| formula | system | functional | remark | energy difference ΔE w.r.t. the monoclinic (m) film [meV per formula unit] |
|---|---|---|---|---|
| t-phase Hf0.5Zr0.5O2 (space group P42/nmc) with 6.25 cation% Si | in-plane lattice fixed to the polar phase's (001) plane at +1% biaxial strain, most stable orientation of this phase, one Hf15Zr15Si2O64 special quasirandom structure | DFT-PBEsol | the same calculation in r2SCAN+rVV10 missed its lab check; the tetragonal cell is distorted, and is tetragonal only on average | 31.4 |
| antipolar Pbca-ZrO2 with 6.25% of the host cations replaced by silicon | in-plane lattice fixed to the polar phase's (001) plane at +3% biaxial strain, most stable orientation of this phase, one Zr30Si2O64 special quasirandom structure | DFT (LDA) | not checked against measurements | 108.6 |